First-principles data

compound	space group	system	theory	remark	surface energy γ [J m⁻²]
(001)-oriented Au$_2$Ni surface	C2/m, #12	6.7 Å slab	HSE06	doubtful: it includes the strain energy of another functional's geometry	0.86
CoPdNi	C2/m	(100) surface, 15.9 Å film	EAM (force field)	-	1.67